First-principles data

PBEsol gives Sc$_2$Ga$_4$AlInO$_{12}$ [C2, #5] (-2% uniaxial strain along [100]) (remark: doubtful) a hole mass (harmonic mean over directions) of 2.421 m_e.